Calculated properties

r2SCAN+rVV10 run on 5-fold site of α-AlF3(01-12), ligand transfer F* + Al(CH3)3 → CH3* + AlF(CH3)2, which hands CH3 to a top Al atom (originally bonded to 5 F; already with 2 CH3 in place of as many F), 1.92 nm² cell (remark: the reference surface relaxed to a lower form; the saddle covers only part of the step) finished: r(C-Al) at the TS, bond formed = 2.38 Å, r(Al-F) at the TS, bond formed = 1.86 Å, Al-C separation at the saddle point (bond broken in the reaction) = 2.08 Å, F-Al separation at the saddle point (bond broken in the reaction) = 1.76 Å, lower bound on the imaginary-mode wavenumber of the transition state = 175 cm^-1